DFT results

The jump of one solute Mo atom into a neighboring Nb vacancy in Nb in Im-3m (2.86 Å jump with fractional vector 0.5, 0.5, 0.5) was studied in PBEsol + a wind-force scattering model (remark: the same calculation in r2SCAN missed its lab check; its sign is often wrong in transition metals), where its electron-wind coefficient K, the wind's effective charge times the resistivity (negative if pushed along the electron flow) (current along the jump) equals 115 μΩ cm.
Within r2SCAN + a wind-force scattering model, the impurity-diffusion jump of one titanium atom into a neighboring silver vacancy in Ag (metallic silver) in Fm-3m, cubic (2.9 Å jump with fractional vector 0, 0.5, 0.5) (remark: this method missed its lab check; rough, as its electronic state may switch along the path; the functionals differ widely; not relaxed in its magnetic state) is found to have an electron-wind coefficient K, the wind's effective charge times the resistivity (negative if pushed along the electron flow) (current along the jump) of -441 μΩ cm.
The jump of one solute Pt atom into a neighboring Au vacancy in Au in Fm-3m (2.92 Å jump with fractional vector 0, 0.5, 0.5) was studied in LAK + a wind-force scattering model (remark: the same calculation in r2SCAN missed its lab check), where its electron-wind coefficient K, the wind's effective charge times the resistivity (negative if pushed along the electron flow) (current along the jump) equals -151 μΩ cm.
Within RPBE + a wind-force scattering model, the impurity-diffusion jump of one aluminum atom into a neighboring iridium vacancy in Ir (iridium) in Fm-3m, cubic (2.72 Å jump with fractional vector 0, 0.5, 0.5) (remark: the same calculation in r2SCAN missed its lab check; its sign is often wrong in transition metals) is found to have an electron-wind coefficient K, the wind's effective charge times the resistivity (negative if pushed along the electron flow) (current along the jump) of 49 μΩ cm.
The jump of one solute Rh atom into a neighboring Ru vacancy in Ru in P63/mmc (2.7 Å jump with fractional vector 1, 1, 0) was studied in PBEsol + a wind-force scattering model (remark: the same calculation in r2SCAN missed its lab check; the calculated sign isn't robust; its sign is often wrong in transition metals), where its electron-wind coefficient K, the wind's effective charge times the resistivity (negative if pushed along the electron flow) (current along the jump) equals 11 μΩ cm.
Within r2SCAN + a wind-force scattering model, the jump of one solute Si atom into a neighboring Cu vacancy in Cu in Fm-3m (2.53 Å jump with fractional vector 0, 0.5, 0.5) (remark: this method missed its lab check) is found to have an electron-wind coefficient K, the wind's effective charge times the resistivity (negative if pushed along the electron flow) (current along the jump) of -321 μΩ cm.
Within r2SCAN + a wind-force scattering model, the impurity-diffusion jump of one zinc atom into a neighboring molybdenum vacancy in Mo (molybdenum) in Im-3m, cubic (2.73 Å jump with fractional vector 0.5, 0.5, 0.5) (remark: this method missed its lab check; the calculated sign isn't robust; its sign is often wrong in transition metals) is found to have an electron-wind coefficient K, the wind's effective charge times the resistivity (negative if pushed along the electron flow) (current along the jump) of 9 μΩ cm.
Within LAK + a wind-force scattering model, the impurity-diffusion jump of one zirconium atom into a neighboring tantalum vacancy in Ta (elemental tantalum) in Im-3m, cubic (2.86 Å jump with fractional vector 0.5, 0.5, 0.5) (remark: the same calculation in r2SCAN missed its lab check; its sign is often wrong in transition metals) is found to have an electron-wind coefficient K, the wind's effective charge times the resistivity (negative if pushed along the electron flow) (current along the jump) of 60 μΩ cm.
Within r2SCAN + a wind-force scattering model, the exchange of a host Al atom with a neighboring Al vacancy in AlAu in P21/m, monoclinic (3.43 Å jump with fractional vector 0, -1, 0, from the 2e Al site whose nearest neighbor is Au at 2.61 Å to an equivalent one, cell with β = 92°) (remark: this method missed its lab check; the jump passes through an intermediate minimum) is found to have an electron-wind coefficient K, the wind's effective charge times the resistivity (negative if pushed along the electron flow) (current along the jump) of -91 μΩ cm.
The impurity-diffusion jump of one iridium atom into a neighboring rhodium vacancy in Rh (elemental rhodium) in Fm-3m, cubic (2.69 Å jump with fractional vector 0, 0.5, 0.5) was studied in LAK + a wind-force scattering model (remark: the same calculation in r2SCAN missed its lab check; the calculated sign isn't robust; its sign is often wrong in transition metals), where its electron-wind coefficient K, the wind's effective charge times the resistivity (negative if pushed along the electron flow) (current along the jump) equals -12 μΩ cm.